Calculated properties

At the r2SCAN+rVV10 level, (C5H5)Hf[N(CH3)2]3 adsorbed on a bare Al(111) slab (coverage 0.91 per nm², intact) shows a shortest interfacial N-Al bond, adsorbate N to substrate Al of 2.06 Å, a largest Hf-N bond length change, adsorbed minus free molecule of 0.234 Å, a largest Hf-C bond length change, adsorbed minus free molecule of -0.062 Å and a largest C-N bond length change, adsorbed minus free molecule of 0.039 Å. At the rev-vdW-DF2 level, N* on Al/Ni-terminated NiAl(110) with 7.5 Al(CH3)* per nm² (0.94 nm² cell) shows a nearest-neighbour N_ads–Al_surf distance of 1.93 Å and a nearest-neighbour N_ads–Ni_surf distance of 1.93 Å.